Calculated properties

DFT-LDA predicts that AgAu3In8 (Pm-3m) has a formation enthalpy of -0.24 eV/atom.
HSE06+D3 predicts that Te2Se (P63mc) (+2% uniaxial strain along [1-100]) has a volume of 30.1 Å^3/atom.